DFT results

Crystal  Case  Theory  Remark  Ga(4p) character of the attached electron's orbital after anion fragmentation [%]  RMS radius of the excess-electron orbital in the fragmented anion [Å]
gaseous GaMe(OH2)  name: aqua(methyl)gallium  ωB97M-V//ωB97X-D3(BJ)  more diffuse functions might bind the anion more; the ion is at best metastable  96  2.7